First-principles data

## interstitial H near SiO2 on polar GaN faces, 3.6 Å into amorphous SiO2 from interface 2, N face (000-1) of GaN against SiO2, bonded to 1 O at charge +1 and to 1 Ga at charge -1
r²SCAN results
remark: one site in one model; shallow levels aren't counted
thermodynamically stable charge state for all Fermi levels in the GaN gap: 1 e

## an N vacancy with added 2 F near the interface of Al2O3 on GaN(0001), 1.5 Å into the GaN from interface 1, the Ga face, (0001), of GaN against Al2O3
HISS results
remark: one site in one model; shallow levels aren't counted
thermodynamically stable charge state for all Fermi levels in the GaN gap: 1 e

## Ga dangling bond (backed by three N) with added OH near the interface of Al2SiO5 on GaN(0001), distance from interface 1 0.8 Å, within GaN, (0001) Ga-face in contact with Al2SiO5
r²SCAN results
remark: one site in one model; shallow levels aren't counted; a lower structure may be missing; the passivant also bonds to other atoms
thermodynamically stable charge state for all Fermi levels in the GaN gap: 0.00 e

## Si dangling bond (backed by three N) with added OH near the interface of Si3N4 on the polar faces of GaN, interface 2 between GaN (N face, (000-1)) and amorphous Si3N4, 1.0 Å into the Si3N4
r²SCAN results
remark: one site in one model; shallow levels aren't counted; a lower structure may be missing
thermodynamically stable charge state for all Fermi levels in the GaN gap: 0.00 e